{"formula": "CuO₂ (copper dioxide)", "sg": "P4₂/mnm", "xc": "DFT (PBE)", "remark": "doubtful", "ΔHf [eV per atom]": -0.08}
{"formula": "HgZn₃Se₂Te₂", "sg": "P3m1", "case": "+3% (0001) biaxial strain", "xc": "DFT (PBE)", "E_strained − E_unstrained [meV atom⁻¹]": 11.37, "⟨σ∥⟩ (tension positive) [GPa]": 2.283}
{"formula": "In₄SbBi₃", "sg": "Pmma", "case": "Pmma site ordering, fraction of unlike pairs = 25%", "xc": "PET-OMAD-S (machine-learned potential)", "volume per atom [A^3/atom]": 28.7}
{"formula": "Ni₂Al₅", "sg": "I4/mmm", "xc": "DFT (LDA)", "D(E) averaged from about 0.2 eV below to about 0.2 eV above EF [states/eV per atom]": 0.319}